compound & symmetry & system & theory & remark & formation energy [eV] \\
\hline
FeCaB & No. 129 & neutral missing calcium atom, 24-atom supercell, elemental reference states & DFT (PBEsol) & - & 2.41 \\
GaCa$_4$Sb & No. 123 & neutral gallium on the antimony site, 24-atom supercell, elemental reference states & DFT (PBEsol) & - & 2.23 \\
Au$_2$PtIrBa$_6$ & No. 146 & neutral missing barium atom (site 1 of 2), 30-atom supercell, elemental reference states & HSE06 hybrid DFT & doubtful: it includes the strain energy of another functional's geometry & 2.21 \\
Nb$_4$Ba$_5$LiO$_{15}$ & No. 166 & neutral missing oxygen atom (site 1 of 3), 25-atom supercell, elemental reference states & HSE06 hybrid DFT & doubtful: it includes the strain energy of another functional's geometry & 6.54 \\
Pt$_3$TiCa$_2$Si$_4$ & No. 115 & neutral missing silicon atom (site 2 of 3), 40-atom supercell, elemental reference states & HSE06 hybrid DFT & doubtful: it includes the strain energy of another functional's geometry & 1.41 \\
Cd4SSe3 & Amm2 & neutral Cd vacancy (next to 2 S and 2 Se), 32-atom cell, from the pure elements & optPBE-vdW & doubtful: it includes the strain energy of another functional's geometry & 3.23 \\
PtMg$_2$BaSi & No. 107 & neutral missing magnesium atom, 25-atom supercell, elemental reference states & DFT (PBEsol) & - & 2.03 \\
Ga4PAs3 & P3m1 & neutral P-on-Ga antisite (site 7 of 8), 48-atom cell, from the pure elements & vdW-DF-C09 & doubtful: it includes the strain energy of another functional's geometry & 2.48 \\